{"compound": "(100)-oriented HfPd2Cu surface", "space_group": "I4/mmm", "system": "slab thickness = 9.8 Å", "method": "HISS+SOC", "E_vac − EF [eV]": 4.10}
{"compound": "(110)-oriented RuPt5 surface", "space_group": "P4/mmm", "system": "slab thickness = 3.9 Å", "method": "HSEsol", "E_vac − EF [eV]": 5.81}
{"compound": "(110)-oriented ScPdIn2 surface", "space_group": "C2/m", "system": "slab thickness = 4.5 Å", "method": "HSE12", "E_vac − EF [eV]": 3.97}
{"compound": "TaNi2Te3", "system": "ultrathin sheet", "method": "r²SCAN", "E_vac − EF [eV]": 4.63}
{"compound": "(10-10)-oriented Nb10Ge7 surface", "space_group": "P-31m", "system": "slab thickness = 13.4 Å", "method": "r2SCAN+rVV10", "E_vac − EF [eV]": 4.70}
{"compound": "Ti5Ru6As", "system": "film with its surfaces parallel to the (001) planes, approximately 13 Å thick, indexed in the ordered unit cell, with Hf on the outermost Ti sites", "method": "PBEsol", "E_vac − EF [eV]": 4.40}
{"compound": "Ni2AuSn2", "space_group": "P3m1", "system": "(11-20) surface, 8.5 Å film", "method": "r²SCAN", "E_vac − EF [eV]": 4.66}
{"compound": "TaCu", "system": "film with its surfaces parallel to the (101) planes, ~10 Å slab cut parallel to the {221} planes of the cubic parent structure", "method": "PBEsol", "E_vac − EF [eV]": 4.65}
{"compound": "(100)-oriented LaCu2GaSn surface", "space_group": "P4/nmm", "system": "slab thickness = 4.4 Å", "method": "r²SCAN", "remark": "doubtful: the cells may differ in a second way, such as a distortion that only some of them made, so their differences needn't come from the stated change", "E_vac − EF [eV]": 4.11}
{"compound": "Ta3Nb4Rh", "system": "film with its surfaces parallel to the (110) planes, approx. thickness 9 Å, Mo instead of the outermost Nb", "method": "PBEsol", "E_vac − EF [eV]": 4.68}
{"compound": "(100)-oriented Mn2CoNi surface", "space_group": "I-4m2", "system": "slab thickness = 3.5 Å", "method": "r²SCAN", "E_vac − EF [eV]": 3.69}
{"compound": "IrPtGe2", "space_group": "P21/m", "system": "(001) surface, 6.2 Å film", "method": "BEEF-vdW", "E_vac − EF [eV]": 4.69}